DFT results

Bi3PdO7 (C2221) by DFT-r2SCAN -> mean Bader basin volume (Bi) 16.8 Å³, mean Bader basin volume (Pd) 11.5 Å³, mean Bader basin volume (O) 13.2 Å³
tetragonal Sr$_2$Ir$_4$ZnSb$_3$ (P$\bar{4}$m2, no. 115) by DFT-r2SCAN -> elastic constant (C11) 153 GPa, elastic constant (C12) 99.4 GPa, elastic constant (C13) 111 GPa, elastic constant (C33) 181 GPa, elastic constant (C44) 47.2 GPa, elastic constant (C66) 41.9 GPa
rhombohedral Ba$_6$IrPt$_2$Au (R3, no. 146) by DFT-r2SCAN -> mean Bader charge (Ba) 1.08 e, mean Bader charge (Ir) -1.92 e, mean Bader charge (Pt) -1.64 e, mean Bader charge (Au) -1.30 e
triclinic Lu$_2$CuPo$_2$O$_6$(SO$_4$)$_2$ (P$\bar{1}$, no. 2) by r2SCAN+U -> other spins edge below the valence band top 0.36 eV, other spins edge above the conduction band bottom 1.53 eV
CdGa4P4S (R3m) by DFT-HSE06 -> theoretical band gap 2.36 eV
MgCoCrS4 (Imma) by DFT-r2SCAN -> nearest neighbours (Co–S) 2.30 Å, nearest neighbours (Cr–S) 2.40 Å, nearest neighbours (Mg–S) 2.40 Å
Ag3F (Pmm2) by DFT-r2SCAN -> colour CIELAB (L*) 84, colour CIELAB (a*) -1, colour CIELAB (b*) 30, colour CIELAB (C*) 30
Gd2AsIBr (No. 156) by r2SCAN+rVV10 -> formation energy -1.81 eV per atom
BaCaN (R3m) by r2SCAN+rVV10 -> formation energy -0.73 eV per atom
tetragonal NiAl$_{14}$ (P4$_2$/mnm, no. 136) by DFT-r2SCAN -> nearest neighbours (Al–Al) 2.52 Å, nearest neighbours (Ni–Al) 2.54 Å
orthorhombic MgBr$_2$·H$_2$O (Pnma, no. 62) by r2SCAN+rVV10 -> electron effective mass 0.33 electron masses
orthorhombic KCdPO$_4$ (Cmcm, no. 63) by r2SCAN shifted to the HSE06 gap -> onset of direct absorption at 1 per μm 5.77 eV, theoretical onset above band gap 1.40 eV, onset of direct absorption at 10 per μm 6.40 eV, direct absorption at 589 nm 0.00 per μm, efficiency of an ideal solar cell 0.5 μm thick by direct absorption 0.0 %